First-principles data

AgCr2O8Y in I-4, no. 82
functional: r2SCAN
bulk modulus B0: 105 GPa